Calculated properties

1. gaseous VO2F, name: fluorodioxovanadium: G0W0@ωB97X-D3(BJ)//ωB97X-D3(BJ) (remark: not checked against measurements) binding energy of occupied level 7 counted down from the HOMO, degenerate levels counted once 15.4 eV, binding energy of occupied level 8 counted down from the HOMO, degenerate levels counted once 15.8 eV, binding energy of occupied level 9 counted down from the HOMO, degenerate levels counted once 16.3 eV, binding energy of occupied level 10 counted down from the HOMO, degenerate levels counted once 28.9 eV, binding energy of occupied level 11 counted down from the HOMO, degenerate levels counted once 36.1 eV
2. dissociation of adsorbed CH3OH to adsorbed CH3O and H on Rh(111) with 1.3 preadsorbed acetylacetonate ligands per nm², 1.57 nm² cell, acac: acetylacetonate: harmonic transition-state theory on RPBE//rev-vdW-DF2 log10(kf/s⁻¹) at 200 °C 4.9, log10(kf/s⁻¹) at 300 °C 6.3, log10(kf/s⁻¹) at 400 °C 7.4, lg(k_rev/s⁻¹) at 300 °C, site-normalised, unit coverages 7.7
3. gaseous Ti(CF3)(OMe)3, name: trimethoxo(trifluoromethyl)titanium: binary-encounter-Bethe (BEB) theory on G0W0 levels//ωB97X-D3(BJ) (remark: not checked against measurements) Maxwellian electron-impact ionization rate coefficient at Te = 2 eV 2.9e-16 m³/s, Maxwellian electron-impact ionization rate coefficient at Te = 3 eV 2.9e-15 m³/s, Maxwellian electron-impact ionization rate coefficient at Te = 5 eV 2.2e-14 m³/s, Maxwellian electron-impact ionization rate coefficient at Te = 10 eV 1.3e-13 m³/s
4. wurtzite aluminum nitride (No. 186), lithium–gallium defect pair (LiAl–GaAl), charge 0, spin 1, about Cs symmetry, nucleus: Al with 4 N at 1.87 to 1.92 Å, 1.92 Å from the atom with the most spin: DD-PBE0 on HSE06 geometries ²⁷Al quadrupolar coupling constant 6.27 MHz, ∫(ρ↑ − ρ↓) dV over the atom's Voronoi cell 0.000 electrons
5. uncovered (111) face of iridium, gain peak (mostly the antisymmetric deformation of CH3 bonded to N; the higher in wavenumber of 2 such) in the infrared difference spectrum (after less before, reacting groups only, field normal to the surface, 20 cm-1 line width) of the step Ti(NMe2)4 → Ti(NMe2)3* + NMe2*, in-plane cell area of 1.0 nm²: r2SCAN+rVV10 (remark: not checked against measurements; the product may have lower forms) increase in infrared intensity per cell (equivalent single line of the same height) 7.2 km/mol
6. β-Si3N4(0001) with 6.0 OH and 6.0 NH per nm², band of the bend of NH bonded to two Si (mixed with the antisymmetric Si-N stretch of NH bonded to two Si; 2 modes per cell) at the reacting site after the step O-H* + HfCl4 → O-HfCl3* + HCl, 1.5 nm² cell: DFT (PBEsol) (remark: such values missed their lab check in r2SCAN+rVV10; the product may have lower forms) mean harmonic wavenumber weighted by IR intensity 1149 1/cm
7. TaN (P-62m), Zr migration by the vacancy mechanism, on Ta's site, paired with a vacancy of Ta: optB86b-vdW on r2SCAN geometries (remark: not checked against measurements; may not be converged with the cell's size) vacancy–solute binding energy, positive for attraction -0.17 eV
8. an O vacancy near the interface of SiO2 on Si0.75Ge0.25(110) strained to Si, 3.4 Å into the amorphous SiO2 from interface 2, at a site bonded to 2 Si: TASK (remark: one site in one model; one charge is only metastable; its rebonding leaves an atom further out short of a bond; the same calculation in HSE06 missed its lab check) +2/0 trap level above the Si0.75Ge0.25 valence band edge -0.89 eV
9. gaseous AlMe(NHtBu), name: (tert-butylamido)(methyl)aluminium: binary-encounter-Bethe (BEB) theory on G0W0 levels//ωB97X-D3(BJ) (remark: not checked against measurements) σ_ion (total, electron impact, 50 eV) 20.5 Å², σ_ion (total, electron impact, 70 eV) 21.3 Å², σ_ion (total, electron impact, 100 eV) 20.3 Å², σ_ion (total, electron impact, 200 eV) 15.7 Å², σ_ion (total, electron impact, 500 eV) 9.06 Å², σ_ion (total, electron impact, 1000 eV) 5.44 Å²
10. In on Al's site near the interface of Al2O3 on As-terminated In0.5Ga0.5As(001), 0.4 Å into the amorphous Al2O3 from interface 1, the upper As-terminated (001) face of In0.5Ga0.5As against Al2O3, at a site bonded to 4 O: HSE06 hybrid DFT (remark: one site in one model; a metastable level; includes a wider rearrangement of the stack; not converged with the cell's size; this method missed its lab check; includes rebonding) vertical trap level above EV of In0.5Ga0.5As, charge state -1 → -2 0.61 eV, structural relaxation energy after vertical charging, q = -1 to q = -2 0.48 eV, vertical trap level above EV of In0.5Ga0.5As, charge state -2 → -1 -0.22 eV, structural relaxation energy after vertical charging, q = -2 to q = -1 0.35 eV, total mass-weighted displacement, -1/-2 5.4 amu^½ Å
11. amorphous In-Zn oxide (In:Zn = 2:1), O atom (neighbours Zn at 2.01 Å (which has 4 O), In at 2.03 Å (4 O), In at 2.17 Å (6 O), In at 2.23 Å (6 O); 3.92 Å from the defect) at an O vacancy (charge +2; the missing O was bonded to 3 In and 1 Zn; nearest metals In at 2.3 Å, Zn at 2.4 Å, In at 2.7 Å, In at 2.8 Å and In at 3.0 Å), 1 eV broadening, energy scale calibrated to ZnO's measured peak: r2SCAN with half a core hole (remark: not checked against measurements; a learned potential made the glass; includes a lasting rearrangement of the glass) O K-edge XANES peak height (absolute cross section, peak 1 of 3) 0.95 Mb, O K-edge absorption cross section at the 2nd of 3 peaks 1.01 Mb, O K-edge NEXAFS cross section at the 3rd of 3 maxima 0.86 Mb
12. clean Nb(110) single-crystal surface, ordered monolayer of the phosphonic acid C12H27O3P (R-PO(OH)2 → RPO3H* + ½ H2, R = dodecyl): r2SCAN+rVV10 on rev-vdW-DF2 geometries (remark: not checked against measurements; a small difference, which magnifies errors) reaction energy ΔEr per molecule inserted into the monolayer (from 3.72 to 4.34 molecules/nm², negative if downhill) -4.0 eV, reaction energy ΔEr per molecule inserted into the monolayer (from 4.34 to 5.21 molecules/nm², negative if downhill) -3.9 eV